DFT results

Q: What does optB88-vdW give for rhenium ditelluride(001) (space group Pa-3, cubic) (film 9.8 angstroms in thickness)?
A: The density of states within about 0.2 eV of the Fermi level is 0.542 states/eV per atom.